Bi2 Ca9 Te6 [P21/c] by r²SCAN+rVV10 => incompressibility 37 GPa
Cu1 N3 Si2 [Cmc21] by r²SCAN => incompressibility 141 GPa
ordered CaTe0.5Se0.5 [Pmmn] by r²SCAN+rVV10 => incompressibility 47 GPa
titania [P21/m] by r²SCAN => incompressibility 63 GPa; vs lab value: TiO2 (rutile, P42/mnm): bulk modulus = 211 GPa
Al1 F6 K1 Na1 Tl1 [F-43m] by r²SCAN => incompressibility 54 GPa
B1 Hf1 Hg1 [P-3m1] by r²SCAN => incompressibility 135 GPa
germanium dibromide [Pnma] by r²SCAN+rVV10 => incompressibility 11 GPa
Y2O(SeO3)2 [I4/m] by r²SCAN => incompressibility 20 GPa
Cr1 Mn2 O6 Sb1 [R32] by r²SCAN+U => incompressibility 173 GPa
ScTi2VO6 [R3] by r²SCAN => incompressibility 202 GPa
Ac3 H12 Pd4 [Im-3m] by r²SCAN => incompressibility 90 GPa
Cr16 La1 Nb7 [P-43m] by r²SCAN => incompressibility 59 GPa
As4 Cr1 Mo4 [I4/m] by PBEsol => incompressibility 159 GPa
Co2 Ga1 Sb1 Ta2 [Pmc21] by r²SCAN+rVV10 => incompressibility 164 GPa
Ga3SiCN3 [Pm] by r²SCAN => incompressibility 205 GPa
ordered W1.5Mo1.5Te4 [R3] by r²SCAN => incompressibility 36 GPa